Simulation summary

AgCuNi2 (F-43m) by r2SCAN -> density 9.622 g/cm^3, mean nearest-neighbor separation 2.530 Å, a-axis lattice constant 5.842 Å, average distance from the Ag site to its 8 nearest neighbors 2.530 Å